| Crystal | Method | Remark | Result |
|---|---|---|---|
| *Si(CH3)(OC(CH3)(CHC(CH3)(O))) → *SiOC(CH3)(CHC(CH3)(O)) + *CH3 step on ruthenium (0001) | harmonic transition-state theory on r2SCAN+rVV10//rev-vdW-DF2 | the same calculation in rev-vdW-DF2 missed its lab check on barriers | log10 of the rate constant of the forward reaction in s⁻¹ at 200 °C -2.1; log10 of the rate constant of the forward reaction in s⁻¹ at 300 °C 0.5; log10 of the rate constant of the forward reaction in s⁻¹ at 400 °C 2.3; common logarithm of the rate constant of the back reaction in s⁻¹ per site, at 300 °C and unit coverages 3.2 |
| decomposition of surface-bound CH3OH to surface-bound CH2OH and hydrogen adatom on Mo(111) | harmonic transition-state theory on rev-vdW-DF2 | this method missed its lab check on barriers | log10 of the rate constant of the forward reaction in s⁻¹ at 200 °C 5.3; log10 of the rate constant of the forward reaction in s⁻¹ at 300 °C 6.5; log10 of the rate constant of the forward reaction in s⁻¹ at 400 °C 7.4; common logarithm of the rate constant of the back reaction in s⁻¹ per site, at 300 °C and unit coverages 3.3; log10 of the reactive sticking probability at 300 °C -1.8 |